First-principles data

Within DFT (r2SCAN), Co3Ta2Si4 [P-3m1] (remark: doubtful: it includes the strain energy of another functional's geometry) is found to have a formation energy of -0.27 eV/atom.
Within DFT (PBEsol), sodium bisulfide [P21/m] (applied [001]–[010] shear of +1.8%) is found to have an energy relative to the unstrained cell of 0.093 meV/atom and a shear stress of 0.121 GPa.
Within HSE06@PBE, hafnium zirconate [C2/m] (C2/m-ordered, unlike-pair fraction 75%) is found to have a calculated band gap of 6.03 eV.
Within DFT-LDA, Al4C2Ge [R3m] is found to have a volume of 14.1 Å³/atom.